First-principles data

* Ga2Al2SnO8 [C2/m]: hybrid DFT (HSE06) computed band gap E_g 4.84 eV